Simulation summary

HSE06 hybrid DFT run on monoclinic HfO2 in P21/c, Mn on Hf's site, net spin 4 μB at charge +1 and 3 μB at charge 0 (remark: the spin is unsure; such energies were too low in their lab check) finished: vertical emission energy if radiative (electron capture at charge +1) = 3.99 eV